Q: What does GFN1-xTB (tight binding) give for CaTi2O4 (Cmcm, #63)?
A: The DOS near EF (about ±0.4 eV) is 1.324 states/eV per atom.